Simulation summary

- gadolinium indium oxide (Gd₃InO₆) (R3̄): r2SCAN shifted to the HSE06 gap photon energy at which the direct absorption coefficient reaches 1 μm⁻¹ 5.22 eV, calculated excess of the optical onset over the energy gap 0.25 eV, photon energy at which the direct absorption coefficient reaches 10 μm⁻¹ 6.08 eV, α at 589 nm (direct transitions only) 0.00 per μm, ideal PCE at 0.5 μm absorber thickness (direct transitions only) 0.0 %